With DFT (r2SCAN), we obtain for GeMgSr (Pnma) a G_Hill of 34.31 GPa, a Hill Young's modulus EH of 81.67 GPa, a polycrystalline Poisson's ratio ν (Hill average) of 0.190, a longitudinal sound velocity vl (polycrystalline) of 4.750 km/s and a shear sound speed (polycrystalline) of 2.938 km/s.